DFT results

DFT-LDA gives tetragonal AuCu₂Li [I4̄m2, No. 119] (+2.4% biaxial strain in the (110) plane, other dimensions held) a density of states within about 0.2 eV of the Fermi level of 0.272 states/eV per atom and a mean Fermi velocity of 9.603 10⁵ m/s. GGA-PBEsol predicts that monoclinic ScKS₂O₈ [C2/m, No. 12] has a calculated band gap of 4.44 eV. GGA-PBEsol predicts that trigonal Cr₄FeAl₂O [P3̄m1, No. 164] has a density of 6.256 g/cm³, a mean distance to the nearest neighbour of 2.323 Å, a lattice constant a of 2.610 Å, a lattice constant c of 15.01 Å and a mean distance from the Cr site to its first shell of neighbours of 2.456 Å. HSE06+D3 predicts that monoclinic C₆HBr₂N₃O₆ [C2, No. 5] (at 1.5 GPa) has a calculated band gap of 3.48 eV.